Within HISS + transition-state theory with r2SCAN prefactors, O-vacancy defect in low-density a-InGaZnO4 (4.75 g cm⁻³) (sample #4, 168 atoms) (remark: a learned potential made the glass; not checked against measurements; corrected for the glass's own relaxation) is found to have an activation energy Ea for diffusion of the defect with charge +2 between 100 and 400 °C of 1.55 eV and a log10 D0 (cm²/s), q = +2, 100–400 °C of -1.5.
interstitial H in amorphous In-Zn oxide (In:Zn = 1:5) (150-atom sample no. 4) was studied in HISS + transition-state theory with r2SCAN prefactors (remark: a learned potential made the glass; the activation energy is too high, to judge by measurements), where its activation energy Ea for diffusion of the defect with charge +1 between 100 and 400 °C equals 1.10 eV and its log10 D0 (cm²/s), q = +1, 100–400 °C equals -2.6.
oxygen vacancy in amorphous indium–gallium–zinc oxide (In:Ga:Zn atomic ratio 1:3:6) (sample #3, 154 atoms) was studied in DD-PBE0 + transition-state theory with r2SCAN prefactors (remark: a learned potential made the glass; not checked against measurements; the highest saddle's energy is only estimated), where its activation energy Ea for diffusion of the defect with charge +2 between 100 and 400 °C equals 1.53 eV and its log10 D0 (cm²/s), q = +2, 100–400 °C equals -1.2.
O-site vacancy in 1:2 Ga:Zn amorphous oxide (cation atomic ratio) (sample #4, 156 atoms) was studied in r2SCAN + transition-state theory (remark: a learned potential made the glass; not checked against measurements), where its activation energy Ea for diffusion of the defect with charge +2 between 100 and 400 °C equals 1.93 eV and its log10 D0 (cm²/s), q = +2, 100–400 °C equals 0.8.
Within HSE06 + transition-state theory with r2SCAN prefactors, H interstitial in 5:1:3 (In:Ga:Zn) amorphous In-Ga-Zn oxide (sample #2, 168 atoms) (remark: a learned potential made the glass; the activation energy is too high, to judge by measurements) is found to have an activation energy Ea for diffusion of the defect with charge +1 between 100 and 400 °C of 1.63 eV and a log10 D0 (cm²/s), q = +1, 100–400 °C of -0.2.
interstitial H in amorphous In-Ga-O with an In/Ga atomic ratio of 3/1 (sample #6, 180 atoms) was studied in HISS + transition-state theory with r2SCAN prefactors (remark: a learned potential made the glass; the activation energy is too high, to judge by measurements; the highest saddle's energy is only estimated), where its activation energy Ea for diffusion of the defect with charge +1 between 100 and 400 °C equals 1.03 eV and its log10 D0 (cm²/s), q = +1, 100–400 °C equals -1.9.
Within HSE06 (relaxed in HSE06) + transition-state theory with r2SCAN prefactors, O-site vacancy in 2:1 In:Zn amorphous oxide (cation atomic ratio) (sample #3, 168 atoms) (remark: a learned potential made the glass; not checked against measurements; corrected for the glass's own relaxation; a lower path may be missing) is found to have an activation energy Ea for diffusion of the defect with charge +2 between 100 and 400 °C of 1.15 eV and a log10 D0 (cm²/s), q = +2, 100–400 °C of -0.5.
Within DD-PBE0 + transition-state theory with r2SCAN prefactors, H interstitial in 4:2:3 (In:Ga:Zn) amorphous In-Ga-Zn oxide (sample #1, 168 atoms) (remark: a learned potential made the glass; the activation energy is too high, to judge by measurements; the highest saddle's energy is only estimated) is found to have an activation energy Ea for diffusion of the defect with charge +1 between 100 and 400 °C of 1.58 eV and a log10 D0 (cm²/s), q = +1, 100–400 °C of -0.1.